{"formula": "La2Mg4RuIr", "sg": "Amm2", "xc": "DFT-r2SCAN", "calculated band-gap energy [eV]": 0.0}
{"formula": "Co2 Sn7 Sr3", "sg": "Cmmm", "xc": "DFT-r2SCAN", "calculated band-gap energy [eV]": 0.0}